DFT results

1. CuAl2 (space group I4/mcm), substitutional W on the Cu site: DFT (r2SCAN) (remark: not checked against measurements) defect formation energy relative to the lowest-energy W site at the Cu-rich limit where a native defect becomes spontaneous 1.12 eV, defect formation energy relative to the lowest-energy W site at the Al-rich limit where a native defect becomes spontaneous 0.00 eV, E_f − E_f,min for W sites at mid-range chemical potentials 0.45 eV